Relaxed structures from a DFT study of these cases:
- an O vacancy with added N near the interface of amorphous La2O3 on amorphous HfO2
- an O vacancy near the interface of amorphous La2O3 on amorphous HfO2

They can include metastable forms and reference structures, such as a clean host or a free molecule. Learned potentials proposed many of the starting structures, and made any amorphous part.

A periodic cell (Hf40La36NO133, charge +1), relaxed in HSE06:
210
Lattice="11 0 0 0 11 0 0 0 24.8596" pbc="T T T"
La 1.948 9.261 0.053
O 8.25 2.229 0.336
O 4.423 6.208 0.285
Hf 9.608 7.178 0.283
La 1.098 4.795 0.42
O 0.506 7.531 0.792
La 7.569 10.601 0.877
O 0.706 10.903 0.878
La 4.455 1.969 1.095
La 7.55 4.4 1.384
O 8.816 8.577 1.415
O 0.251 2.988 1.528
O 5.89 8.66 1.524
O 9.503 5.641 1.615
O 2.851 8.611 2.021
O 6.051 0.628 2.324
O 4.298 3.7 2.533
La 3.993 5.976 2.727
O 1.516 5.621 2.873
O 6.385 5.845 2.948
La 0.794 0.761 2.983
O 3.272 0.821 3.213
La 0.802 7.869 3.194
La 4.565 9.776 3.18
La 7.743 7.756 3.353
O 9.493 0.274 3.502
O 8.072 3.509 3.485
La 10.575 4.168 3.587
La 7.562 1.271 4.089
O 9.794 7.765 4.399
O 1.059 9.911 4.408
O 1.062 2.592 4.498
O 6.671 9.436 4.5
La 3.497 2.749 4.572
O 3.921 8.241 4.949
La 6.485 4.643 4.975
O 4.113 5.081 4.963
O 5.833 2.446 5.579
La 9.869 9.998 5.634
O 7.34 6.62 5.717
O 10.121 4.277 5.823
La 2.64 10.362 6.144
O 8.458 0.815 6.247
La 5.771 8.287 6.427
La 2.756 6.355 6.538
O 0.72 7.386 6.518
La 9.611 6.427 6.58
O 2.819 1.792 6.677
La 0.542 2.559 6.877
O 5.08 10.422 7.089
O 0.579 10.687 7.111
La 6.597 1.125 7.487
O 9.154 8.683 7.614
O 1.766 4.4 7.693
O 3.051 8.55 7.73
O 4.452 5.528 8.004
La 3.874 3.278 8.33
La 0.614 8.72 8.486
O 9.622 5.825 8.884
O 5.914 8.056 8.992
O 6.454 2.947 9.096
O 0.583 2.215 9.305
La 4.279 9.774 9.292
O 7.447 0.03 9.51
O 4.277 1.105 9.57
La 8.048 8.77 9.632
La 7.88 4.697 9.834
La 0.621 4.795 9.916
La 4.025 6.479 10.02
O 1.762 6.988 9.972
O 2.038 10.156 9.972
La 9.745 0.86 10.232
O 3.105 4.026 10.426
O 10.221 9.519 10.359
O 9.535 3.508 10.658
La 2.137 1.254 10.773
La 6.09 1.467 11.073
O 3.947 8.508 11.532
O 7.677 6.163 11.664
La 1.356 8.75 11.726
O 8.359 1.233 12.06
O 6.459 3.555 12.124
O 0.09 1.153 12.223
O 4.634 5.866 12.327
O 7.682 9.627 12.338
O 3.855 1.609 12.351
O 1.054 4.616 12.433
O 10.802 7.051 12.353
La 3.296 3.887 12.834
La 9.842 3.15 12.923
Hf 6.546 5.377 13.148
La 8.75 7.812 13.079
O 2.084 10.681 13.182
N 7.356 3.452 13.329
Hf 4.272 7.702 13.319
O 2.279 7.416 13.531
Hf 8.055 0.083 13.619
O 6.043 0.81 13.598
Hf 0.769 6.126 13.803
O 6.276 7.385 13.788
Hf 3.9 0.385 14.006
O 9.899 9.859 14.126
Hf 0.469 0.469 14.171
O 4.378 9.434 14.395
O 9.592 1.43 14.546
O 5.227 4.426 14.529
O 1.246 2.275 14.598
O 10.602 4.583 14.724
O 7.878 5.899 14.801
Hf 6.264 2.505 14.931
O 2.399 5.016 14.894
O 4.156 2.063 15.024
O 10.306 7.254 15.031
O 4.468 7.083 15.506
O 7.655 9.059 15.481
O 7.471 0.856 15.678
Hf 6.591 7.229 15.838
O 2.656 10.891 15.855
O 8.067 3.394 16.026
Hf 1.127 3.7 15.967
Hf 9.393 5.465 16.138
Hf 9.705 8.953 16.08
Hf 4.119 4.931 16.155
O 10.966 10.998 16.211
O 5.076 0.053 16.389
Hf 3.926 9.119 16.388
Hf 9.283 1.464 16.665
O 5.447 3.043 16.864
O 2.903 3.451 16.883
O 0.376 5.668 16.891
O 8.618 7.211 17.016
Hf 6.807 10.357 17.03
Hf 3.75 1.556 17.16
O 10.672 2.923 17.156
O 5.923 5.612 17.239
O 2.213 8.4 17.18
O 5.739 8.537 17.228
O 8.813 10.479 17.431
Hf 1.436 10.358 17.561
O 3.328 6.07 17.654
Hf 7.106 3.695 17.843
O 10.828 8.944 17.756
O 1.829 1.403 18.021
O 8.75 4.926 18.038
O 7.891 1.854 18.179
O 3.483 10.365 18.217
Hf 1.405 6.612 18.306
O 1.403 4.538 19.01
Hf 4.811 6.27 18.995
O 6.22 10.382 18.971
O 10.091 1.084 19.119
O 4.582 1.723 19.123
Hf 0.556 2.656 19.172
Hf 8.859 6.545 19.206
O 8.45 8.528 19.208
Hf 9.828 10.04 19.321
O 10.83 6.974 19.645
O 0.906 10.353 19.56
O 6.821 6.543 19.658
O 6.995 3.442 19.842
O 4.405 4.579 19.857
Hf 4.436 10.831 19.93
O 2.691 6.672 20.086
O 4.758 7.981 20.067
Hf 6.657 8.674 20.13
Hf 8.418 1.892 20.336
O 9.92 3.33 20.304
Hf 5.224 2.873 20.788
Hf 2.404 4.705 20.835
O 8.449 10.784 20.765
O 1.69 2.644 20.851
O 3.122 9.683 21.123
O 10.324 9.159 21.229
O 9.041 5.901 21.271
O 5.705 9.998 21.382
O 0.615 5.241 21.501
Hf 1.202 9.99 21.47
O 4.096 1.094 21.638
O 6.68 1.71 21.628
Hf 3.583 7.69 21.828
O 7.533 7.995 21.78
Hf 10.8 7.059 21.923
O 3.692 3.523 22.057
Hf 10.096 4.069 22.27
O 6.076 4.282 22.272
O 9.065 2.228 22.39
O 1.514 8.169 22.42
Hf 7.316 5.982 22.456
Hf 8.541 9.614 22.518
O 2.973 5.886 22.567
O 1.082 0.465 22.709
O 5.35 6.737 22.673
Hf 2.436 2.072 22.859
Hf 4.978 10.768 23.1
O 9.663 8.117 23.324
O 0.615 3.155 23.375
O 8.359 4.434 23.385
Hf 7.241 2.608 23.454
Hf 4.462 4.806 23.612
O 10.58 5.794 23.649
O 4.091 8.88 23.624
O 6.682 9.49 23.802
O 9.067 10.766 23.961
O 3.362 0.641 24.121
O 6.048 1.017 24.205
O 7.396 6.668 24.41
O 3.039 3.48 24.453
La 10.45 1.478 24.579
Hf 5.672 7.802 24.607
O 5.842 3.66 24.717

A periodic cell (Hf40La36NO133, net moment 1 μB), relaxed in HSE06:
210
Lattice="11 0 0 0 11 0 0 0 24.8596" pbc="T T T"
La 1.958 9.256 0.062
O 8.257 2.221 0.35
O 4.429 6.2 0.297
Hf 9.624 7.172 0.297
La 1.114 4.789 0.428
O 0.514 7.536 0.815
La 7.581 10.59 0.889
O 0.718 10.903 0.875
La 4.452 1.959 1.103
La 7.566 4.402 1.387
O 8.805 8.56 1.421
O 0.268 2.988 1.527
O 5.888 8.642 1.544
O 9.529 5.623 1.612
O 2.862 8.619 2.029
O 6.054 0.613 2.32
O 4.253 3.709 2.516
La 4.013 5.975 2.752
O 1.533 5.63 2.903
La 0.805 0.763 2.982
O 6.406 5.827 2.971
O 3.285 0.832 3.183
La 0.829 7.878 3.226
La 4.57 9.78 3.199
O 9.502 0.24 3.45
La 7.74 7.762 3.38
O 8.1 3.507 3.478
La 10.587 4.181 3.592
La 7.588 1.267 4.065
O 9.802 7.777 4.394
O 1.093 9.928 4.414
O 1.059 2.59 4.496
O 6.663 9.437 4.52
La 3.514 2.748 4.573
La 6.527 4.625 5.001
O 4.155 5.063 4.982
O 3.921 8.226 4.959
O 5.846 2.411 5.486
La 9.897 10.012 5.642
O 7.345 6.627 5.74
O 10.111 4.304 5.816
O 8.523 0.849 6.206
La 2.667 10.364 6.179
La 2.762 6.369 6.545
O 0.74 7.437 6.498
La 5.762 8.278 6.471
La 9.628 6.461 6.59
O 2.836 1.81 6.686
La 0.54 2.574 6.87
O 5.071 10.417 7.103
O 0.606 10.703 7.116
La 6.633 1.116 7.459
O 9.155 8.724 7.595
O 1.749 4.427 7.654
O 3.086 8.555 7.768
O 4.44 5.567 8.026
La 3.88 3.307 8.333
La 0.639 8.741 8.501
O 6.5 2.99 8.829
O 9.625 5.916 8.88
O 5.932 8.073 9.021
O 0.53 2.228 9.279
La 4.331 9.828 9.346
O 7.458 0.064 9.487
O 4.303 1.174 9.589
La 8.079 8.814 9.646
La 7.79 4.755 9.759
La 0.575 4.824 9.905
O 1.747 7.003 9.987
O 2.078 10.184 9.972
La 4.015 6.502 10.053
La 9.693 0.925 10.203
O 10.244 9.585 10.316
O 2.945 3.971 10.392
O 9.446 3.532 10.618
La 2.113 1.294 10.745
La 6.058 1.75 11.102
O 5.964 4.006 11.435
O 3.932 8.531 11.547
O 7.721 6.157 11.675
La 1.333 8.79 11.737
O 8.302 1.31 12.048
O 0.063 1.163 12.208
O 7.711 9.643 12.334
O 3.837 1.639 12.351
O 0.992 4.669 12.423
O 4.45 5.909 12.386
O 10.775 7.117 12.376
La 3.23 3.91 12.788
La 9.829 3.19 12.9
Hf 6.456 5.227 12.967
La 8.672 7.771 13.118
O 2.07 10.7 13.196
Hf 4.236 7.714 13.343
N 7.463 3.43 13.536
Hf 8.044 0.123 13.587
O 6.034 0.852 13.587
O 2.225 7.496 13.58
O 6.234 7.288 13.74
Hf 0.74 6.174 13.813
Hf 3.888 0.395 13.991
O 9.88 9.877 14.145
Hf 0.435 0.487 14.162
O 4.408 9.46 14.419
O 9.591 1.452 14.542
O 5.21 4.399 14.514
O 1.241 2.287 14.578
O 10.591 4.596 14.731
O 7.871 5.871 14.825
O 2.381 5.03 14.888
Hf 6.27 2.485 14.978
O 10.296 7.254 15.046
O 4.144 2.028 15.059
O 4.439 7.08 15.503
O 7.644 8.991 15.486
O 7.477 0.812 15.678
Hf 6.551 7.167 15.79
O 2.674 10.884 15.885
Hf 1.111 3.707 15.95
O 8.076 3.357 16.098
Hf 4.099 4.913 16.135
Hf 9.373 5.461 16.149
Hf 9.701 8.949 16.078
O 10.972 0.013 16.217
Hf 3.929 9.121 16.404
O 5.095 0.046 16.451
Hf 9.271 1.464 16.666
O 5.436 3.036 16.891
O 2.884 3.44 16.872
O 0.376 5.662 16.905
Hf 6.814 10.299 17.031
O 8.655 7.2 17.055
Hf 3.75 1.546 17.167
O 10.685 2.906 17.164
O 5.91 5.595 17.227
O 2.214 8.391 17.192
O 5.732 8.493 17.229
O 8.812 10.471 17.438
Hf 1.436 10.354 17.565
O 3.323 6.051 17.654
O 10.828 8.95 17.757
Hf 7.098 3.684 17.876
O 1.84 1.388 18.051
O 8.743 4.91 18.059
O 7.894 1.843 18.212
O 3.481 10.343 18.245
Hf 1.408 6.608 18.306
O 1.41 4.53 19.023
Hf 4.813 6.264 18.983
O 6.226 10.348 18.98
O 10.102 1.074 19.14
O 4.595 1.712 19.142
Hf 0.565 2.649 19.172
Hf 8.866 6.545 19.196
O 8.453 8.529 19.226
Hf 9.834 10.034 19.327
O 0.912 10.333 19.57
O 6.826 6.535 19.653
O 10.836 6.971 19.655
O 7.009 3.436 19.876
O 4.422 4.574 19.86
Hf 4.449 10.82 19.937
O 2.697 6.664 20.093
O 4.762 7.963 20.079
Hf 6.66 8.655 20.143
Hf 8.429 1.882 20.348
O 9.932 3.32 20.319
Hf 5.232 2.862 20.8
Hf 2.412 4.699 20.839
O 8.459 10.779 20.782
O 1.702 2.639 20.858
O 3.133 9.676 21.141
O 10.329 9.151 21.241
O 9.049 5.891 21.286
O 5.714 9.984 21.395
O 0.626 5.235 21.512
Hf 1.21 9.98 21.477
O 6.685 1.698 21.645
O 4.104 1.085 21.652
Hf 3.591 7.679 21.835
O 7.541 7.981 21.795
Hf 10.804 7.051 21.927
O 3.703 3.518 22.062
Hf 10.103 4.065 22.279
O 6.086 4.272 22.29
O 9.072 2.223 22.409
O 1.522 8.159 22.427
Hf 7.326 5.971 22.471
Hf 8.549 9.604 22.527
O 2.981 5.877 22.579
O 1.087 0.46 22.71
O 5.359 6.726 22.687
Hf 2.444 2.064 22.86
Hf 4.984 10.759 23.109
O 9.676 8.112 23.338
O 0.623 3.149 23.382
O 8.369 4.426 23.405
Hf 7.247 2.599 23.468
Hf 4.471 4.798 23.623
O 4.1 8.868 23.637
O 10.593 5.79 23.661
O 6.689 9.479 23.817
O 9.071 10.762 23.966
O 3.366 0.629 24.128
O 6.054 1.008 24.214
O 7.403 6.657 24.425
O 3.046 3.468 24.453
La 10.456 1.475 24.584
Hf 5.679 7.792 24.622
O 5.849 3.653 24.732

A periodic cell (Hf40La36NO133, net moment 1 μB), relaxed in HSE06:
210
Lattice="11 0 0 0 11 0 0 0 24.8596" pbc="T T T"
La 1.987 9.162 0.108
La 1.21 4.672 0.292
O 4.452 6.153 0.304
O 8.303 2.171 0.365
Hf 9.674 7.114 0.353
O 0.591 7.376 0.87
La 7.605 10.53 0.902
O 0.741 10.836 0.88
La 4.402 1.932 1.097
O 0.327 3.016 1.494
La 7.611 4.344 1.483
O 8.866 8.511 1.463
O 5.922 8.583 1.569
O 9.516 5.625 1.727
O 2.9 8.546 2.056
O 6.032 0.588 2.259
O 3.767 3.758 2.382
La 4.047 5.953 2.835
La 0.779 0.774 2.979
O 6.382 5.707 3.046
O 3.269 0.804 3.161
La 4.575 9.76 3.212
La 0.796 7.941 3.311
O 9.516 0.177 3.449
La 7.71 7.68 3.425
O 8.165 3.472 3.556
La 10.634 4.256 3.684
O 1.589 5.862 3.75
La 7.575 1.246 4.007
O 0.996 2.567 4.535
La 3.476 2.745 4.541
O 9.746 7.83 4.481
O 6.584 9.351 4.496
O 1.096 9.98 4.458
O 4.272 4.928 5.022
O 3.858 8.221 5.011
O 5.775 2.246 5.257
La 6.576 4.512 5.291
La 9.875 10.06 5.656
O 7.319 6.652 5.823
O 10.081 4.369 5.862
O 8.412 0.838 6.182
La 2.671 10.473 6.194
La 2.596 6.386 6.309
La 5.666 8.249 6.521
La 9.596 6.541 6.647
O 0.671 7.585 6.58
O 2.832 1.945 6.763
La 0.493 2.639 6.914
O 5.086 10.481 7.105
O 0.582 10.883 7.122
La 6.547 1.244 7.411
O 1.689 4.534 7.665
O 9.163 8.79 7.652
O 6.458 3.591 7.822
O 3.043 8.799 7.823
O 4.303 5.877 7.861
La 3.905 3.517 8.264
La 0.646 8.922 8.5
O 9.549 5.824 8.949
O 5.877 8.151 9.088
O 0.236 2.436 9.335
La 4.343 10.065 9.367
O 4.533 1.435 9.498
La 7.608 4.729 9.524
O 7.343 0.186 9.576
La 8.028 8.947 9.651
La 0.633 5.009 9.877
La 4.012 6.73 9.917
O 1.716 7.117 9.945
O 2.076 10.396 9.991
La 9.572 0.976 10.279
O 2.781 3.895 10.321
O 10.226 9.631 10.375
O 8.431 2.988 10.624
La 1.985 1.511 10.651
O 5.721 4.189 11.011
La 6.099 1.819 11.315
O 3.897 8.641 11.521
La 1.305 8.825 11.703
O 7.995 5.582 11.934
O 10.941 1.472 12.181
O 7.571 9.263 12.162
O 3.74 1.623 12.283
O 4.324 5.968 12.256
O 10.797 7.074 12.31
O 0.956 4.653 12.366
O 8.29 1.079 12.465
La 3.156 3.91 12.708
Hf 6.22 5.137 12.755
La 9.306 3.311 12.935
La 8.695 7.483 13.095
O 1.849 10.626 13.195
Hf 4.213 7.761 13.287
N 6.84 3.187 13.402
O 2.231 7.479 13.525
O 5.85 0.553 13.624
O 6.206 7.155 13.61
Hf 7.714 10.612 13.585
Hf 0.775 6.142 13.766
Hf 3.603 0.467 13.974
Hf 0.226 0.565 13.982
O 9.742 9.993 14.056
O 1.707 1.995 14.392
O 4.266 9.515 14.388
O 5.189 4.553 14.475
O 10.549 4.64 14.655
O 2.299 4.887 14.805
O 10.143 2.061 14.859
O 7.933 5.872 14.917
O 4.188 2.058 15.039
O 10.355 7.327 14.984
Hf 6.242 2.12 15.11
O 7.636 8.933 15.349
O 4.396 7.124 15.431
O 7.741 0.638 15.514
Hf 0.977 3.384 15.614
Hf 6.472 7.069 15.697
Hf 9.752 9.017 16.039
O 2.806 10.903 15.977
O 7.948 3.117 16.101
Hf 4.007 4.767 16.102
O 0.018 10.901 16.11
Hf 9.513 5.63 16.177
Hf 3.912 9.065 16.362
O 5.361 0.356 16.496
Hf 9.32 1.486 16.768
O 2.7 3.323 16.769
O 5.321 3.11 16.91
O 0.423 5.731 16.883
Hf 6.863 10.251 17.034
O 8.806 7.31 17.1
O 5.751 8.502 17.113
Hf 3.745 1.551 17.186
O 10.765 2.941 17.206
O 5.905 5.598 17.181
O 2.234 8.359 17.165
O 8.831 10.407 17.444
O 3.35 5.985 17.605
Hf 1.464 10.332 17.562
O 10.867 8.97 17.749
Hf 7.072 3.699 17.82
O 8.724 4.928 17.964
O 1.868 1.309 18.115
O 7.843 1.795 18.217
O 3.574 10.28 18.218
Hf 1.446 6.554 18.308
O 10.124 1.054 18.967
O 1.459 4.537 19.042
Hf 4.831 6.234 18.953
O 6.279 10.26 18.978
Hf 0.63 2.661 19.126
O 4.617 1.674 19.158
Hf 8.907 6.527 19.186
O 8.511 8.501 19.304
Hf 9.879 10.008 19.326
O 6.858 6.52 19.599
O 0.944 10.301 19.587
O 10.872 6.942 19.663
O 7.041 3.44 19.832
O 4.47 4.545 19.834
Hf 4.501 10.769 19.928
O 2.768 6.626 20.093
O 4.802 7.927 20.076
Hf 6.698 8.595 20.174
Hf 8.449 1.865 20.322
O 9.981 3.261 20.297
O 1.757 2.625 20.846
Hf 5.287 2.838 20.78
O 8.559 10.796 20.796
Hf 2.461 4.673 20.852
O 3.184 9.634 21.145
O 9.08 5.843 21.287
O 10.369 9.11 21.265
O 5.772 9.955 21.403
O 0.667 5.205 21.522
Hf 1.256 9.931 21.486
O 6.746 1.694 21.616
O 4.15 1.041 21.659
Hf 3.635 7.632 21.845
O 7.588 7.935 21.829
Hf 10.834 7.014 21.941
O 3.773 3.493 22.036
Hf 10.131 4.026 22.266
O 6.151 4.23 22.319
O 9.109 2.199 22.411
O 1.565 8.105 22.428
Hf 7.385 5.933 22.521
Hf 8.608 9.565 22.534
O 3.018 5.833 22.602
O 1.121 0.432 22.69
O 5.405 6.673 22.696
Hf 2.513 2.004 22.808
Hf 5.018 10.704 23.124
O 0.661 3.116 23.368
O 8.425 4.388 23.431
O 9.729 8.076 23.382
Hf 7.289 2.564 23.489
Hf 4.538 4.757 23.628
O 10.624 5.736 23.668
O 4.127 8.811 23.65
O 6.712 9.433 23.84
O 9.096 10.726 23.975
O 3.397 0.575 24.133
O 6.085 0.982 24.186
O 3.093 3.383 24.375
O 7.442 6.616 24.463
La 10.497 1.426 24.571
Hf 5.704 7.739 24.651
O 5.88 3.618 24.786

A periodic cell (Hf40La36NO133, charge -1), relaxed in HSE06:
210
Lattice="11 0 0 0 11 0 0 0 24.8596" pbc="T T T"
La 1.978 9.185 0.109
La 1.208 4.703 0.294
O 4.452 6.166 0.32
O 8.303 2.187 0.368
Hf 9.666 7.13 0.357
O 0.583 7.4 0.878
La 7.607 10.546 0.904
O 0.732 10.859 0.884
La 4.409 1.946 1.103
O 0.332 3.038 1.498
La 7.603 4.351 1.5
O 8.86 8.53 1.468
O 5.92 8.589 1.585
O 9.505 5.641 1.734
O 2.891 8.584 2.059
O 6.037 0.597 2.265
O 3.824 3.763 2.404
La 4.06 5.968 2.863
La 0.789 0.777 2.991
O 6.396 5.721 3.061
O 3.277 0.817 3.166
La 4.582 9.769 3.222
La 0.812 7.944 3.324
La 7.721 7.691 3.438
O 9.532 0.19 3.469
O 8.162 3.467 3.564
La 10.641 4.258 3.68
O 1.593 5.847 3.688
La 7.575 1.237 4.031
O 1.008 2.575 4.537
O 9.762 7.841 4.486
O 6.611 9.381 4.503
O 1.118 9.989 4.475
La 3.489 2.756 4.552
O 4.282 4.934 5.047
O 3.907 8.179 4.982
O 5.782 2.248 5.271
La 6.591 4.511 5.314
La 9.89 10.067 5.678
O 7.335 6.66 5.828
O 10.087 4.373 5.861
O 8.43 0.844 6.2
La 2.685 10.508 6.215
La 2.641 6.405 6.364
La 5.69 8.263 6.529
O 0.691 7.575 6.58
La 9.614 6.542 6.66
O 2.839 1.947 6.767
La 0.508 2.662 6.927
O 5.111 10.486 7.107
O 0.595 10.885 7.146
La 6.569 1.248 7.451
O 1.713 4.54 7.661
O 9.185 8.784 7.655
O 6.476 3.607 7.808
O 3.062 8.811 7.79
O 4.328 5.873 7.899
La 3.931 3.514 8.283
La 0.677 8.909 8.51
O 9.577 5.831 8.958
O 5.901 8.144 9.095
O 0.279 2.452 9.338
La 4.374 10.054 9.382
O 4.562 1.424 9.476
La 7.619 4.738 9.541
O 7.389 0.14 9.55
La 8.057 8.925 9.675
La 0.665 5.013 9.903
O 1.77 7.106 9.944
La 4.074 6.685 9.991
O 2.111 10.384 9.993
La 9.624 0.949 10.259
O 2.81 3.908 10.329
O 10.259 9.604 10.368
O 8.425 2.945 10.557
La 2.032 1.511 10.655
O 5.738 4.231 11.005
La 6.192 1.836 11.351
O 3.925 8.61 11.543
La 1.352 8.809 11.717
O 8.016 5.586 11.931
O 0.001 1.434 12.157
O 7.555 9.244 12.196
O 3.758 1.63 12.288
O 4.326 5.947 12.313
O 10.814 7.089 12.318
O 8.392 0.966 12.399
O 0.989 4.678 12.373
La 3.169 3.915 12.745
Hf 6.265 5.076 12.809
La 9.273 3.279 12.909
La 8.693 7.47 13.108
O 1.877 10.609 13.207
N 6.969 3.195 13.293
Hf 4.237 7.739 13.335
O 5.889 0.61 13.586
O 2.241 7.474 13.557
Hf 7.724 10.618 13.596
O 6.22 7.137 13.653
Hf 0.773 6.148 13.786
Hf 0.248 0.55 13.969
Hf 3.641 0.469 13.973
O 9.749 9.986 14.088
O 1.726 1.995 14.372
O 4.294 9.531 14.384
O 5.108 4.544 14.517
O 10.556 4.633 14.67
O 10.158 2.044 14.849
O 2.272 4.894 14.845
O 7.928 5.871 14.928
Hf 6.291 2.313 14.954
O 10.34 7.318 14.991
O 4.235 2.028 15.058
O 7.634 8.96 15.375
O 7.681 0.71 15.531
O 4.422 7.185 15.474
Hf 0.979 3.362 15.596
Hf 6.492 7.08 15.738
Hf 9.754 9.004 16.047
O 2.771 10.916 15.975
O 7.993 3.203 16.087
Hf 3.99 4.764 16.141
O 0.014 10.91 16.122
Hf 9.491 5.576 16.192
Hf 3.975 9.143 16.385
O 5.227 0.125 16.515
Hf 9.32 1.492 16.746
O 2.698 3.302 16.764
O 5.327 3.098 16.926
O 0.373 5.809 16.934
Hf 6.869 10.259 17.042
O 8.769 7.291 17.097
Hf 3.764 1.535 17.177
O 10.756 2.965 17.198
O 5.9 5.594 17.202
O 2.276 8.402 17.197
O 5.792 8.483 17.191
O 8.848 10.431 17.438
O 3.336 6.011 17.629
Hf 1.467 10.342 17.561
Hf 7.067 3.694 17.819
O 10.875 8.954 17.757
O 8.719 4.928 18.003
O 1.868 1.33 18.118
O 7.848 1.809 18.206
Hf 1.442 6.628 18.31
O 3.538 10.319 18.275
O 10.125 1.079 18.979
O 1.458 4.566 19.047
Hf 4.835 6.266 18.951
O 6.285 10.302 18.997
Hf 0.639 2.688 19.114
O 4.629 1.697 19.165
Hf 8.908 6.551 19.18
O 8.508 8.529 19.294
Hf 9.879 10.033 19.325
O 6.863 6.545 19.614
O 0.936 10.313 19.594
O 10.867 6.977 19.695
O 7.042 3.454 19.836
O 4.473 4.582 19.847
Hf 4.505 10.802 19.945
O 2.755 6.664 20.116
O 4.801 7.951 20.092
Hf 6.697 8.622 20.169
Hf 8.455 1.889 20.317
O 9.985 3.282 20.303
O 1.758 2.649 20.849
Hf 5.287 2.865 20.784
Hf 2.456 4.701 20.849
O 8.56 10.819 20.797
O 3.189 9.666 21.182
O 9.079 5.861 21.297
O 10.363 9.139 21.278
O 5.78 9.974 21.421
O 0.667 5.229 21.537
Hf 1.254 9.956 21.491
O 6.747 1.718 21.62
O 4.154 1.07 21.672
O 7.586 7.959 21.828
Hf 10.828 7.038 21.942
Hf 3.63 7.652 21.853
O 3.769 3.521 22.041
Hf 10.128 4.048 22.267
O 6.149 4.254 22.323
O 9.111 2.218 22.415
O 1.558 8.131 22.44
Hf 7.383 5.956 22.521
Hf 8.605 9.587 22.533
O 3.014 5.856 22.62
O 1.117 0.459 22.693
O 5.403 6.695 22.708
Hf 2.511 2.031 22.81
Hf 5.011 10.717 23.134
O 0.66 3.139 23.374
O 8.421 4.406 23.432
O 9.719 8.095 23.388
Hf 7.288 2.584 23.49
Hf 4.536 4.778 23.633
O 10.62 5.756 23.681
O 4.123 8.828 23.672
O 6.706 9.447 23.855
O 9.094 10.746 23.978
O 3.39 0.594 24.14
O 6.082 0.998 24.19
O 3.093 3.404 24.385
O 7.44 6.635 24.467
La 10.496 1.451 24.575
Hf 5.701 7.753 24.663
O 5.882 3.634 24.788
